- orthorhombic BiNbO4(010)/orthorhombic Ca3Ti2O7(110) heterojunction: r2SCAN+rVV10 with HSE06 band edges valence band offset ΔEv (positive if lower in Ca3Ti2O7) 0.402 eV, conduction band offset ΔEc (positive if lower in Ca3Ti2O7) 0.511 eV
- tetragonal SrO2(001)/cubic InP(110) heterojunction: r2SCAN+rVV10 with HSE06 band edges valence band offset ΔEv (positive if lower in InP) -1.30 eV, conduction band offset ΔEc (positive if lower in InP) 2.03 eV
- cubic Mg2Ge(110)/cubic BaF2(110) heterojunction, coincidence cell 2: r2SCAN+rVV10 with HSE06 band edges valence band offset ΔEv (positive if lower in BaF2) 6.47 eV, conduction band offset ΔEc (positive if lower in BaF2) -1.94 eV
- monoclinic Gd3BiO3(100)/cubic LiF(100) heterojunction: r2SCAN+rVV10 with HSE06 band edges (remark: 4f levels left out) valence band offset ΔEv (positive if lower in LiF) 8.29 eV, conduction band offset ΔEc (positive if lower in LiF) -2.94 eV
- Pnnm FeAs2(010) on Cmcm Ta3N5(110): r2SCAN+rVV10 with HSE06 band edges valence band offset ΔEv (positive if lower in Ta3N5) 0.942 eV, conduction band offset ΔEc (positive if lower in Ta3N5) 0.0301 eV
- P-6m2 InSe(0001) on I4/mmm La2O2Te(101): r2SCAN+rVV10 with HSE06 band edges valence band offset ΔEv (positive if lower in La2O2Te) -1.42 eV, conduction band offset ΔEc (positive if lower in La2O2Te) -2.94 eV
- orthorhombic NaAlF4(010)/cubic In2O3(110) heterojunction: r2SCAN+rVV10 with HSE06 band edges valence band offset ΔEv (positive if lower in In2O3) -3.32 eV, conduction band offset ΔEc (positive if lower in In2O3) 3.37 eV
- trigonal BaMg2As2(10-11)/rhombohedral Ba3P2O8(01-15) heterojunction: r2SCAN+rVV10 with HSE06 band edges valence band offset ΔEv (positive if lower in Ba3P2O8) 3.73 eV, conduction band offset ΔEc (positive if lower in Ba3P2O8) -1.75 eV